DFT results

Crystal	System	Functional	Remark	Molecular adsorption energy (negative if bound) [eV]
amorphous Al2O3 with 7.2 OH per nm²	tetrakis(dimethylamido)hafnium adsorbed on a full inhibitor layer of acetylacetone (enol) (bound by Hacac + OH* → C5H7O2* + H2O; 3.6 per nm²), less one molecule per cell,, 1.11 nm² cell	HSE06-D3(BJ)//r²SCAN+rVV10	not checked against measurements; one patch of a glass that a learned potential made; the slab has a lower form	-0.78
amorphous Si3N4 with 4.3 NH2 and 4.3 NH per nm²	tricarbonyl(trimethylenemethane)ruthenium adsorbed on a full inhibitor layer of acetylacetone (enol) (bound by Hacac + NH2* → C5H7O2* + NH3; 3.4 per nm²), less one molecule per cell,, 1.16 nm² cell	r²SCAN+rVV10	not checked against measurements; one patch of a glass that a learned potential made; the slab has a lower form	-0.66
bare Cu(111)	(cyclopentadienyl)tris(dimethylamido)hafnium adsorbed on a full inhibitor layer of ethanethiol (bound by EtSH → C2H5S* + ½ H2; 6.1 per nm²), less one molecule per cell,, 1.48 nm² cell	optB88-vdW//r²SCAN+rVV10	not checked against measurements	-0.99
clean ruthenium (0001) surface	(cyclopentadienyl)tris(dimethylamido)hafnium adsorbed on a full inhibitor layer of butylamine (bound by BuNH2 → C4H10N* + ½ H2; 2.5 per nm²), cell footprint 1.57 nm²	r²SCAN+rVV10	not checked against measurements	-0.88
a-TiO2 with a surface OH coverage of 4.1 per nm²	tricarbonyl(trimethylenemethane)ruthenium adsorbed on a full inhibitor layer of butylphosphonic acid (bound by BuPO3H2 + OH* → PC4H10O3* + H2O; 3.4 per nm²), less one molecule per cell,, cell footprint 1.46 nm²	HSE06-D3(BJ)//r²SCAN+rVV10	not checked against measurements; a better pose may have been missed; one patch of a glass that a learned potential made; the reference layer relaxed to a lower form	-0.56
clean tungsten (110) surface	MoCl5 adsorbed on a full inhibitor layer of butanethiol (bound by BuSH → C4H9* + S* + ½ H2; 2.7 per nm²), less one molecule per cell,, cell footprint 1.48 nm²	rev-vdW-DF2//r²SCAN+rVV10	not checked against measurements	-5.20
clean (100)-oriented TiN surface	H2 adsorbed, cell footprint 1.16 nm²	rev-vdW-DF2//r²SCAN+rVV10	not checked against measurements	-0.12
methylated a-SiO2 representing SiOCH, with surface densities of 2.8 nm⁻² for Si-CH3 and 1.4 nm⁻² for OH	bis(ethylbenzene)molybdenum adsorbed, cell footprint 1.45 nm²	HSE06-D3(BJ)//r²SCAN+rVV10	not checked against measurements; one patch of a glass that a learned potential made; the slab may have a lower form	-0.99
Cu2O(100) with 5.6 bridging OH per nm² (a model of copper's native oxide), carrying the product of O-H* + Ru(PhEt)(Et-chd) → O-Ru(PhEt)(Et-chd·H)*	H2 adsorbed, cell footprint 1.43 nm²	r²SCAN+rVV10	not checked against measurements	-0.11
Si0.5Ge0.5(100)-(2×1), with one Cl on each dimer atom	SiH2Cl2 adsorbed, 1.22 nm² cell	r²SCAN+rVV10	not checked against measurements; one random arrangement of the alloy	-0.25
clean molybdenum (110) surface	trimethylindium adsorbed on a full inhibitor layer of butanethiol (bound by BuSH → C4H9S* + ½ H2; 5.9 per nm²), less one molecule per cell,, cell footprint 1.54 nm²	optB88-vdW//r²SCAN+rVV10	not checked against measurements	-0.58
a-HfO2 with a surface OH coverage of 6.7 per nm²	Hf(NO3)4 adsorbed, cell footprint 1.19 nm²	ωB97M-V//r²SCAN+rVV10	not checked against measurements; a lower, reacted state exists; one patch of a glass that a learned potential made	-2.56
Si(100)-(2×1) with H-Si-Si-H surface dimers (one H per dimer atom)	methylsilane adsorbed, cell footprint 1.18 nm²	HSE06-D3(BJ)//r²SCAN+rVV10	not checked against measurements	-0.36
hydroxylated monoclinic ZrO2(-111) with 4.5 bridging OH nm⁻²	H2 adsorbed on a full inhibitor layer of acetic acid (bound by AcOH + OH* → C2H3O2* + H2O; 4.5 per nm²), cell footprint 1.33 nm²	rev-vdW-DF2//r²SCAN+rVV10	r2SCAN+rVV10 missed its lab check on layers' densities and losses	-0.19
amorphous WO3, OH coverage 4.1 nm⁻² (native WOx model)	aniline adsorbed, cell footprint 1.46 nm²	HSE06-D3(BJ)//r²SCAN+rVV10	not checked against measurements; one patch of a glass that a learned potential made	-1.11